First-principles data

At the DFT-PBEsol level, a random distribution of Al on the Ni sublattice of cubic nickel monoaluminide (No. 221) (6% of Ni sites, equivalent to 2.8 per 100 total lattice sites) shows a smallest nearest-neighbour separation between nickel atoms of 2.77 Å, a smallest separation between any nickel atom and its nearest aluminum neighbour of 2.39 Å and a smallest nearest-neighbour separation between aluminum atoms of 2.56 Å.

According to DFT-PBEsol, a random distribution of Si on the Ni sublattice of cubic nickel disilicide (No. 225) (36% of Ni sites, equivalent to 12.1 per 100 total lattice sites) (remark: the lattice partly rebuilt itself on relaxing; a cell changed shape, which a film might not allow) has a smallest nearest-neighbour separation between nickel atoms of 3.55 Å, a smallest separation between any nickel atom and its nearest silicon neighbour of 2.20 Å and a smallest nearest-neighbour separation between silicon atoms of 2.30 Å.

According to DFT-PBEsol, anti-site disordering in trigonal Al₃Ni₂ (No. 164) (LRO parameter 0.75, ordered = 1, random = 0) has a smallest nearest-neighbour separation between nickel atoms of 2.34 Å, a smallest separation between any nickel atom and its nearest aluminum neighbour of 2.25 Å and a smallest nearest-neighbour separation between aluminum atoms of 2.45 Å.

At the DFT-PBEsol level, a random distribution of Al on the Ni sublattice of orthorhombic NiAl₃ (No. 62) (25% of Ni sites, equivalent to 6.2 per 100 total lattice sites) (remark: many defects may have changed form on relaxing; a cell changed shape, which a film might not allow) shows a smallest nearest-neighbour separation between nickel atoms of 3.61 Å, a smallest separation between any nickel atom and its nearest aluminum neighbour of 2.32 Å and a smallest nearest-neighbour separation between aluminum atoms of 2.52 Å.